Simulation summary

| formula | symmetry | case | method | remark | result |
|---|---|---|---|---|---|
| amorphous In-Ga-Zn oxide (In:Ga:Zn = 2:3:1) | - | O atom (bonded to 1 In and 3 Ga; 2.95 Å from the defect) at an O vacancy holding two H (charge +2; as one H on metal and a hydroxyl; the missing O was bonded to 1 In, 2 Ga and 1 Zn; nearest metals Ga at 1.8 Å, Ga at 2.3 Å, In at 2.4 Å, Zn at 2.8 Å and Ga at 3.4 Å) | LAK on r2SCAN geometries | such values missed their lab check; a learned potential made the glass | oxygen-17 quadrupolar coupling C_Q 2.87 MHz |
| Rh in place of one Ti atom 4.6 Å below the Si/Ti-terminated C54-TiSi2(131) surface | - | axes a < b < c | r2SCAN+rVV10 on rescaled rev-vdW-DF2 geometries | the same calculation in rev-vdW-DF2 missed its lab check on pure metals | E$_{f}$(Rh_Ti) with respect to solid Rh and Ti 0.41 eV |
| Y2O3 | Ia-3 | bixbyite-type structure, in tension along [110], other stresses relaxed | PBEsol | not checked against measurements | nominal tensile strain at the stress maximum 17.5 % |
| the gas-phase dissociative ionization e⁻ + CoCl2(SMe2) → CoCl(SMe2) + Cl⁺ + 2 e⁻ | - | - | CCSD(T)//ωB97X-D3(BJ) | not checked against measurements | thermodynamic energy threshold E$_{thr}$ at 0 K 16.53 eV |
| amorphous SiO$_{2}$ with an areal fluorine density of 4.1 atoms/nm² | - | etch step (*O)SiF3 + FNO(g) → *ONO + SiF4(g) (FNO breaking the last Si-O back bond; once the site has reacted with 2 HF), at the Si that starts bonded to F at 1.56, F at 1.57, F at 1.57 and O at 1.60 Å, whose 1.60 Å bond breaks, 1.45 nm² cell | HSE06-D3(BJ)//r2SCAN+rVV10 | r2SCAN+rVV10 missed its lab check on barriers; a better way to the gas may need less; a lower path may exist; one patch of a glass that a learned potential made; one site of one small amorphous model; the surface is metastable, as it has a lower form | overall activation energy (maximum energy rise from any state to any later state, desorption included) 0.73 eV |
| galena (PbS) | Fm-3m | Y on Pb's site, with the pure elements as reservoirs | HSE06 | a hybrid suits this metal reservoir poorly; not checked against measurements | defect formation energy E^f for a mid-gap Fermi level -4.44 eV; favored charge state for the Fermi level at the gap center 1 e; formation energy at the VBM for charge state +1 -4.84 eV |
| polar orthorhombic hafnia | Pca2$_{1}$ | complex formed by a missing oxygen atom and fluorine substituting for oxygen, charge 0, spin 1/2, on the O site with 3 Hf at a mean 2.10 Å and the O site with 4 Hf at a mean 2.18 Å, about C1 symmetry, nucleus: O with 3 Hf at 2.03 to 2.12 Å, 4.37 Å from the atom with the most spin | HSE06 | the electron may be partly the host's own | ¹⁷O isotropic hyperfine coupling constant -6.04 MHz; anisotropic ¹⁷O hyperfine coupling constant b (A∥ = a + 2b) -1.88 MHz; nuclear quadrupole coupling constant of ¹⁷O 1.49 MHz; η$_{Q}$ 0.77; spin-up minus spin-down electron count in the atom's Voronoi cell 0.028 electrons; N$_{s}$↑ − N$_{s}$↓ in the atom's PAW sphere 0.001 electrons |
| In-Ga-Zn oxide (amorphous, 3:2:1 metal atomic ratio) | - | O atom (bonded to 3 In and 1 Ga; 3.00 Å from the defect) at an O vacancy holding one H (charge +1; as H on metal; the missing O was bonded to 1 In, 2 Ga and 1 Zn; nearest metals Ga at 1.9 Å, In at 2.4 Å, Zn at 2.5 Å, Ga at 2.6 Å and Ga at 3.5 Å) | LAK on r2SCAN geometries | such values missed their lab check; a learned potential made the glass | oxygen-17 quadrupolar coupling C_Q 2.51 MHz |
| N dangling-bond site backed by two Si with H added, close to the Si$_{3}$N$_{4}$/polar-GaN interfaces | - | 5.4 Å into the amorphous Si3N4 from interface 1, the Ga face, (0001), of GaN against Si3N4 | HSE06 | one site in one model; shallow levels aren't counted; a lower structure may be missing; a form with H as a separate proton is probably lower | sole stable charge state within the GaN band gap 0.00 e |
| first transition state in the aqueous cleavage of the Si-O bond of Si(OH)3-OC(O)CH3 (a cluster model of deposited SiO2) by HF | - | 3 further explicit waters, etchant at 1 mol/L, associative path; at this point: Si-F forms and 2 H transfers | ωB97M-V/SMD//B3LYP-D4 | - | bond order (Wiberg) of the Si–O linkage to the departing fragment 0.56; central Si atomic charge (IAO) 1.92 e; intrinsic atomic orbital (IAO) charge of the departing oxygen -0.68 e; Si-F Wiberg bond order (forming bond) 0.18 |
| gaseous WOCl4(PMe3) | - | name: tetrachlorooxo(trimethylphosphine)tungsten | G0W0@ωB97X-D3(BJ)//ωB97X-D3(BJ) | not checked against measurements | binding energy of occupied level 25 counted down from the HOMO, degenerate levels counted once 23.4 eV; binding energy of occupied level 26 counted down from the HOMO, degenerate levels counted once 24.5 eV; binding energy of occupied level 27 counted down from the HOMO, degenerate levels counted once 24.9 eV; binding energy of occupied level 28 counted down from the HOMO, degenerate levels counted once 25.3 eV; binding energy of occupied level 29 counted down from the HOMO, degenerate levels counted once 28.8 eV |
| Si_Ga near the a-SiO$_{2}$/a-InGaZnO$_{4}$ interface | - | 1.8 Å into the amorphous InGaZnO4 from interface 2, at a site bonded to 5 O, Fermi level at the VBM of amorphous InGaZnO4, against Si and α-Ga | HSE06 | one site in one model; not converged with the cell's size; a hybrid's energy for a metal is a doubtful reference; not checked against measurements | defect formation energy in charge state +1 -4.04 eV |
| reactant complex of the gas-phase abstraction Rh(acac)(cod) + CH3 → Rh(CH3C(O)CHC(CH2)O)(cod) + CH4 | - | doublet; acac: acetylacetonate, cod: 1,5-cyclooctadiene | PBE0-D3(BJ)//ωB97X-D3(BJ) | not checked against measurements | enthalpy relative to the separated reactants at 298 K -51.5 kJ/mol |
| amorphous In-Ga-Zn oxide (In:Ga:Zn = 1:3:6) | - | In atom (bonded to 5 O; 2.86 Å from the defect) at an O vacancy (charge +2; the missing O was bonded to 3 In and 1 Zn; nearest metals Zn at 2.4 Å, In at 2.4 Å, In at 2.5 Å, In at 2.7 Å and In at 2.9 Å) | r2SCAN | such values missed their lab check, which had only other elements; a learned potential made the glass; includes a lasting rearrangement of the glass | ¹¹⁵In quadrupolar coupling constant C_Q 91 MHz; asymmetry parameter η of the electric field gradient tensor 0.28 |
| slab model of the tetragonal ZrO$_{2}$ (101) surface (P42/nmc, free-standing, 6 cation layers) | - | indexed on a 3.6 × 3.6 × 5.2 Å cell, bare, doped with 1 Sn for Zr per 45 Å² cell, dopants in the outermost cation layer | one-shot HSE06 on r2SCAN+rVV10 orbitals and geometries | not checked against measurements; the k-mesh can miss a band edge | IE (dopant-side face) 7.87 eV; ionization potential on the side away from the dopants 7.88 eV; EA (surface nearest the dopants) 2.92 eV; EA (far face) 2.94 eV; theoretical electronic band gap (counting any surface states) 5.0 eV |
| carbon | Fd$\bar{3}$m | nickel at a substitutional site, charge -2, spin 1, about C3v symmetry, nucleus: C with 3 C at 1.48 Å and 1 Ni at 1.77 Å, 1.77 Å from the atom with the most spin | PBEsol on HSE06 geometries | - | A$_{iso}$(¹³C) -4.88 MHz; ¹³C anisotropic hyperfine parameter b (A∥ = a + 2b) 0.76 MHz; spin-up minus spin-down electron count in the atom's Voronoi cell 0.021 electrons |